Simulation summary

We ran DFT (PBEsol) on Hf5N8Si (F-43m) (remark: doubtful: it includes the strain energy of another functional's geometry) and found that its E_form is -1.6 eV/atom.
We ran DFT-LDA on YAlN2 (R-3m) and found that its E_form is -1.9 eV/atom.
We ran r2SCAN meta-GGA on CaCdPt5Zn5 (P3m1) (remark: doubtful: it includes the strain energy of another functional's geometry) and found that its E_form is -0.5 eV/atom.
We ran DFT (PBE) on WAl2B2 (Imm2) (remark: doubtful: it includes the strain energy of another functional's geometry) and found that its E_form is 0.1 eV/atom.
We ran PET-OMat-S (machine-learned potential) on SSe7Sn2Zr2 (P3m1) (remark: doubtful: it includes the strain energy of another functional's geometry) and found that its E_form is -0.9 eV/atom.
When Al3GaO6 (R32) is calculated with PBE+D3(BJ) (remark: doubtful: it includes the strain energy of another functional's geometry), the E_form is -2.7 eV/atom.
When a 2D sheet of Se4SnZr is calculated with MACE-MPA-0 (machine-learned potential), the E_form is -0.8 eV/atom.
When Ge2PbSi (P-4m2) is calculated with DFT (PBE), the E_form is 0.2 eV/atom.
When MgTe4Zn3 (Cm) is calculated with SCAN (remark: doubtful: it includes the strain energy of another functional's geometry), the E_form is -0.6 eV/atom.
We ran LAK on indium trifluoride (R-3c) (geometry optimized from trigonal R32) (remark: doubtful: it includes the strain energy of another functional's geometry) and found that its E_form is -3.0 eV/atom. In the lab, InF3 (R-3c) shows a formation enthalpy of -1189.9 kJ/mol (298 K).
When CGeSnTa (P3m1) is calculated with MACE-MPA-0 (machine-learned potential) (remark: doubtful: it includes the strain energy of another functional's geometry), the E_form is 0.5 eV/atom.
When Au3Ba2LaO7 (Pmmm) is calculated with r2SCAN meta-GGA, the E_form is -1.7 eV/atom.